First-principles data

[RPBE ΔSCF on r2SCAN+rVV10 geometries] Ir(111), with a quarter layer of O in fcc hollows (2×2), O atom (bonded to H and C, and to Ir of the surface; donating an H bond to O) of intact adsorbed EtOH, coverage 0.98 per nm²: oxygen 1s electron binding energy below the Fermi level after calibration against a single experimental peak = 532.72 eV
[HSE06 on r2SCAN geometries] amorphous gallium zinc oxide with an atomic Ga:Zn ratio of 1:2, Zn atom (bonded to 5 O; 2.32 Å from the defect) at interstitial H (charge +1; as a hydroxyl; nearest metals Zn at 2.3 Å, Zn at 2.4 Å, Ga at 2.5 Å, Zn at 2.5 Å and Zn at 2.6 Å) (remark: such values missed their lab check; a learned potential made the glass): electric quadrupole interaction constant C_Q(⁶⁷Zn) = -15.5 MHz
[BEEF-vdW on rescaled rev-vdW-DF2 geometries] antimony incorporated at one Al lattice site 5.8 Å beneath the RuAl(100) surface (Al-terminated) (remark: the same calculation in rev-vdW-DF2 missed its lab check on pure metals): reaction energy of Sb-for-Al substitution by SbH3 gas, with 3/2 H2(g) and solid Al as by-products = -0.27 eV
[a collision-limit estimate on r2SCAN-D4//PBE0-D3(BJ)] gas-phase reaction PdBr → Pd + Br (remark: not checked against measurements): log10 of the upper limit to the high-pressure-limit rate constant (s⁻¹) at 200 °C = -15.9, log10 of the upper limit to the high-pressure-limit rate constant (s⁻¹) at 300 °C = -10.7, log10 of the upper limit to the high-pressure-limit rate constant (s⁻¹) at 400 °C = -7.1
[LDA] yttrium-doped wurtzite GaN (16.7% of cation sites), (0001) epitaxial film, biaxial strain of -3%, alloy modelled by one Ga40Y8N48 SQS, spatially uniform P reversal passing through hexagonal BN-like layers (remark: not checked against measurements): switching barrier Eb = 548.5 meV per formula unit, ΔE between final and initial polarization states, E_final − E_initial, with dopants kept on their original sites = 4.3 meV per formula unit
[LAK on r2SCAN geometries] amorphous indium zinc oxide with an atomic In:Zn ratio of 1:2, O atom (bonded to 1 In and 3 Zn; 2.99 Å from the defect) at an O vacancy holding one H (charge -1; as H on metal; the missing O was bonded to 4 In; nearest metals In at 1.9 Å, In at 2.2 Å, In at 2.3 Å, In at 2.7 Å and Zn at 2.9 Å) (remark: such values missed their lab check; a learned potential made the glass; it may ionize in a larger cell; metals trap two of the electrons, and in HSE06 such forms are almost never as stable as charge +1): ¹⁷O quadrupolar coupling constant C_Q = -3.01 MHz
[PBE0-D3(BJ)//ωB97X-D3(BJ)] gas-phase dissociative electron attachment e⁻ + AlMe(NMe2) → Al(NMe2) + CH3⁻ (remark: not checked against measurements): reaction threshold energy from thermochemistry at 0 K = 1.82 eV
[LAK + Boltzmann transport with a constant mean free path] CuZr [P2_1/m], r²SCAN geometry, a < b < c setting (remark: not checked against measurements; the lattice has imaginary phonons at 295 K in one or more functionals): orbital MR (B ⊥ I, Bλ = 100 T nm, three-axis average) = 1.2 %, orbital MR (B ⊥ I, Bλ = 1000 T nm, three-axis average) = 33 %, longitudinal orbital magnetoresistance Δρ/ρ at Bℓ = 100 T nm, averaged over three axes = 0.52 %, longitudinal orbital magnetoresistance Δρ/ρ at Bℓ = 1000 T nm, averaged over three axes = 11 %
[transition-state theory on rev-vdW-DF2//r2SCAN+rVV10] amorphous SiO2 surface bearing 4.1 OH groups per nm², (cyclopentadienyl)tris(dimethylamido)hafnium adsorbed on a full inhibitor layer of methanesulfonic acid (bound by MeSO3H + OH* → CH3SO3* + H2O; 3.4 per nm²), 1.45 nm² periodic slab, gas held at 10 Pa (remark: not checked against measurements; one patch of a glass that a learned potential made; the slab has a lower form; with estimated vibrations): common logarithm of the fraction of sites occupied by the intact molecule at equilibrium at 250 °C, disregarding reactions = -9.6
[r2SCAN with HSE06 band edges] fluorite CaF2, As(i) defect (remark: a lower state may be missing; such peaks were too low in GaN): emission peak energy for radiative hole capture in charge state +1 = 2.07 eV
[DLPNO-CCSD(T)/CBS//B3LYP-D4 plus ωB97M-V/SMD solvation] wet-etch step in which aqueous F⁻ breaks the Si-N bond of the SiCN cluster model Si(CH3)(OH)2-NHSiH3, extra explicit waters: 3, etchant: 1 M, mechanism: associative (remark: this method missed its lab check; in ωB97M-V/SMD it lies below a neighboring minimum, so is no barrier from that side): G(TS3, Si-N breaking + H transfer) − G(separated reactants) at 25 °C = 72.0 kJ/mol
[DD-r2SCAN + one-dimensional multiphonon theory with HSE06 coupling] bixbyite In2O3, Bi(In) defect, In site with 6 O ligands, mean bond length 2.19 Å, net spin moment 0 μB when the charge is +2 and 1 μB when it is +1, metastable geometry at charge +2 (remark: from an extrapolated curve; near or past the s-wave limit, so it only shows fast capture; such values missed their lab check badly, and real capture can be far faster): electron capture cross-section σn at 300 K via direct multiphonon emission, defect charge q = +2 before capture = 2.7e-12 cm²
[r2SCAN+rVV10] clean CaO(100), reaction Ca* + Hacac(g) → Ca(acac)* + H* (on O) at a top Ca atom (originally bonded to 5 O), periodic surface cell, 1.37 nm² in area (remark: not checked against measurements): ligand-uptake reaction energy = -2.23 eV
[r2SCAN+rVV10//rev-vdW-DF2] CH2C(CH)CH2* → CH2CCH2* + CH* on Al/Ir-terminated IrAl(110) (remark: the same calculation in rev-vdW-DF2 missed its lab check): activation barrier relative to the adsorbed reactant = 0.63 eV
[rev-vdW-DF2] CH3CHNC(CH3)NC(CH2)CH3/δ-Ni2Si(100) (Ni-terminated, axes b < a < c): change in zero-point energy upon adsorption = 0.07 eV, Bader net charge Q_ads = -0.92 e, work-function difference between the surface with and without the adsorbate, one adsorbate per 1.05 nm² = -1.05 eV, highest unscaled harmonic adsorbate frequency ω_max = 3134 1/cm
[PBEsol ΔSCF on r2SCAN+rVV10 geometries] pristine copper (111) substrate, Ge atom (bonded to 2 H, and to 3 Cu of the surface) of intact adsorbed GeH2, adsorption density 1.14 nm⁻² (remark: not checked against measurements; a 3p hole stands in for the 3d one; at best metastable, as a reacted form is lower): Ge 3d5/2 chemical shift from germanium bonded to 2 H in the free GeH2 molecule, vacuum-referenced by adding the adsorbate-free surface's work function = -3.97 eV
[harmonic transition-state theory on r2SCAN+rVV10//rev-vdW-DF2] elementary step *Al(CH3CH(CH2)CH3)Cl2 → *Al(CH3CH(CH2)CH3)Cl + *Cl on NiAl(110) (Al/Ni-terminated) (remark: the same calculation in rev-vdW-DF2 missed its lab check on barriers): log10(kf/s⁻¹) at 200 °C = 8.6, log10(kf/s⁻¹) at 300 °C = 9.4, log10(kf/s⁻¹) at 400 °C = 9.9, log10 of the reverse rate constant in s⁻¹ at 300 °C, per site at unit coverages = 11.0, log10 of the reaction probability per gas-surface collision at 300 °C = 0.0
[HSE06//r2SCAN+rVV10] hydroxylated m-HfO2 (001) surface, bridging OH density 7.6 nm⁻², following replacement of 3.8 OH nm⁻² by Br, periodic surface cell, 1.05 nm² in area: Ev of the slab's upper half relative to E_vac = -7.91 eV, CBM of the slab's upper half vs. vacuum = -2.97 eV
[transition-state theory on PBEsol with r2SCAN+rVV10's prefactor] a single Sn adatom on Ag(111) (remark: the same calculation in r2SCAN+rVV10 missed its lab check on barriers; only a scale, as the barrier is under 3 kT): hopping rate per path in the easiest direction at 25 °C = 8.9e+10 s⁻¹, hopping rate per path in the easiest direction at 100 °C = 1.5e+11 s⁻¹, hopping rate per path in the easiest direction at 250 °C = 2.8e+11 s⁻¹, hopping rate per path in the easiest direction at 400 °C = 3.9e+11 s⁻¹
[ωB97M-V//PBE0-D3(BJ)] gas-phase reaction Zr(NEtMe)(OMe)3 → Zr(NHMe)(OMe)3 + C2H4 (remark: not checked against measurements): single-step barrier height in enthalpy at 298 K = 278.9 kJ/mol, one-step Gibbs energy of the transition state relative to the reactants at 298 K and 1 bar = 275 kJ/mol, one-step Gibbs energy of the transition state relative to the reactants at 500 K and 1 bar = 272 kJ/mol, one-step Gibbs energy of the transition state relative to the reactants at 700 K and 1 bar = 270 kJ/mol
[HSE06 ΔSCF on r2SCAN geometries] a-InGaZnO4 cooled at a rate of 270 × 10¹² K/s, O atom (neighbours Zn at 1.90 Å (which has 4 O), Zn at 2.00 Å (4 O), Zn at 2.02 Å (5 O), Zn at 2.10 Å (4 O); 2.6 Å from the defect) at interstitial H (charge -1; as H on metal; nearest metals Zn at 1.7 Å, Zn at 1.7 Å, Zn at 2.4 Å, Zn at 2.5 Å and Zn at 3.0 Å) (remark: not checked against measurements; a learned potential made the glass; usually not the lowest form at this charge; without the cell's charged background, about 0.2 eV higher per unit of positive charge): core-electron binding energy shift ΔCEBE of O 1s from the O mean in the defect-free film = -1.07 eV
[ωB97M-V/SMD//B3LYP-D4] aqueous reaction H2O + H10N6OSi4 (SMILES O[Si]12N[SiH]3N[SiH](N[SiH](N3)N1)N2) → H12N6O2Si4 (SMILES N[SiH]1N[SiH]2N[SiH](N1)N[Si](O)(O)N2), pure water as a continuum only, non-dissociated solutes at 1 mol/L (remark: checked against only a few measurements): Gibbs free energy of reaction at 25 °C = -84.5 kJ/mol, reaction energy (electronic, no ZPE or thermal corrections) = -116.7 kJ/mol
[CCSD(T)//ωB97X-D3(BJ)] the gas-phase ion-pair formation e⁻ + W(CO)2(NO) → W(CO)(NO)⁻ + CO⁺ + e⁻ (remark: not checked against measurements; some of this molecule's thresholds have a large triples correction): reaction threshold energy from thermochemistry at 0 K = 13.76 eV
[HSE06+rVV10 on r2SCAN+rVV10 geometries] one Mo atom on free-standing monolayer 1H-WSe2 with a vacancy of one W and three of its Se neighbours (cut from the upper face) (remark: not checked against measurements; leaving the opening costs more): Eb for penetration through the sheet, from the most stable site = 1.33 eV